ZrCoZn4 (Pmma) was studied in r²SCAN, where its elastic constant C11 equals 133 GPa, its elastic constant C12 equals 109 GPa, its elastic constant C13 equals 96.0 GPa, its elastic constant C22 equals 189 GPa, its elastic constant C23 equals 62.9 GPa and its elastic constant C33 equals 190 GPa. Ca2MgGa3 (Cm) was studied in r²SCAN, where its elastic constant C11 equals 99.3 GPa, its elastic constant C12 equals 23.2 GPa, its elastic constant C13 equals 21.4 GPa, its elastic constant C22 equals 96.3 GPa, its elastic constant C23 equals 40.1 GPa and its elastic constant C33 equals 70.2 GPa.